First-principles data

hybrid DFT (HSE06) gives interstitial C near the interface of SiO2 with the ±c faces of 4H-SiC (1.0 Å into the amorphous SiO2 from interface 1, the Si face, (0001), of 4H-SiC against SiO2, bonded to 1 H + 1 O + 1 Si at charge +2, bonded to 1 O + 3 Si at charge -2) (remark: one site in one model; shallow levels aren't counted; the defect moves or rebonds away from this site) a stable charge state at the VBM of 4H-SiC of 2 e and a stable charge state at the CBM of 4H-SiC of 0.00 e.